Simulation summary

Formula  Space group  Theory  Constant-volume specific heat capacity at 298 K [J/g·K]
Ge2SiSe4  P21/c  r2SCAN+rVV10  0.332